Computed values

When RuCp2 adsorbed on bare tetragonal SrTiO3(001), SrO-ended (adsorbed without dissociation, 0.83/nm²) is calculated with r2SCAN+rVV10 (remark: the real surface's reconstruction is left out), the distortion energy of the surface on adsorption is 0.03 eV, the adsorbate deformation energy is 0.03 eV, the adsorbate-slab interaction energy, excluding deformation energies is -1.05 eV and the nonlocal dispersion contribution to the adsorption energy is -0.44 eV.
When XeF2 on the bare In0.5Ga0.5As(110) surface (adsorbed without dissociation, 0.69/nm²) is calculated with r2SCAN+rVV10 (remark: the alloy is an ordered stand-in; at best metastable, as a reacted form is lower in r2SCAN+rVV10), the distortion energy of the surface on adsorption is 0.03 eV, the adsorbate deformation energy is 0.09 eV, the adsorbate-slab interaction energy, excluding deformation energies is -0.79 eV, the nonlocal dispersion contribution to the adsorption energy is -0.18 eV, the change in zero-point vibrational energy on adsorption is 0.00 eV and the ω_max of the adsorbate (harmonic) is 513 cm⁻¹.
When O2 on clean monoclinic WO3(001) (adsorbed without dissociation, 0.92/nm²) is calculated with r2SCAN+rVV10, the distortion energy of the surface on adsorption is 0.01 eV, the adsorbate deformation energy is 0.00 eV, the adsorbate-slab interaction energy, excluding deformation energies is -0.30 eV, the nonlocal dispersion contribution to the adsorption energy is -0.14 eV, the change in zero-point vibrational energy on adsorption is 0.03 eV and the ω_max of the adsorbate (harmonic) is 1613 cm⁻¹.
We ran r2SCAN+rVV10 on GaEt3 adsorbed on hydroxylated monoclinic HfO2(001), with 7.6 bridging OH per nm² (coverage 0.95 per nm², intact) and found that its distortion energy of the surface on adsorption is 0.26 eV, its adsorbate deformation energy is 0.41 eV, its adsorbate-slab interaction energy, excluding deformation energies is -2.05 eV and its nonlocal dispersion contribution to the adsorption energy is -0.66 eV.
When OH on Cl- and NH-terminated β-Si3N4(0001) (6.0 and 6.0 per nm², respectively) (adsorbed without dissociation, 0.67/nm²) is calculated with r2SCAN+rVV10 (remark: at best metastable, as a reacted form is lower in r2SCAN+rVV10), the distortion energy of the surface on adsorption is 0.12 eV, the adsorbate deformation energy is 0.01 eV, the adsorbate-slab interaction energy, excluding deformation energies is -0.51 eV, the nonlocal dispersion contribution to the adsorption energy is -0.12 eV, the change in zero-point vibrational energy on adsorption is 0.08 eV and the ω_max of the adsorbate (harmonic) is 3737 cm⁻¹.
When Si2H6 adsorbed on hydroxylated β-Ga2O3(010), with 5.8 terminal OH and 5.8 bridging OH per nm² (coverage 0.73 per nm², intact) is calculated with r2SCAN+rVV10, the distortion energy of the surface on adsorption is 0.01 eV, the adsorbate deformation energy is 0.03 eV, the adsorbate-slab interaction energy, excluding deformation energies is -0.54 eV and the nonlocal dispersion contribution to the adsorption energy is -0.30 eV.
We ran r2SCAN+rVV10 on InMe3 adsorbed on fluorinated α-Al2O3(0001), with 5.1 terminal F and 5.1 bridging F per nm² (adsorbed without dissociation, 0.73/nm²) (remark: partly dissociated, with a bond stretched by over 18%; at best metastable, as a reacted form is lower in r2SCAN+rVV10; a bond of the surface opens) and found that its distortion energy of the surface on adsorption is 2.14 eV, its adsorbate deformation energy is 1.83 eV, its adsorbate-slab interaction energy, excluding deformation energies is -5.45 eV and its nonlocal dispersion contribution to the adsorption energy is -0.36 eV.
When Si2H6 adsorbed on hydroxylated bixbyite In2O3(111) with 3.4 × 10¹⁴ bridging OH per cm² (adsorbed without dissociation, 0.56/nm²) is calculated with r2SCAN+rVV10 (remark: at best metastable, as a reacted form is lower in r2SCAN+rVV10; a bond of the surface opens), the distortion energy of the surface on adsorption is 0.71 eV, the adsorbate deformation energy is 0.85 eV, the adsorbate-slab interaction energy, excluding deformation energies is -2.35 eV and the nonlocal dispersion contribution to the adsorption energy is -0.34 eV.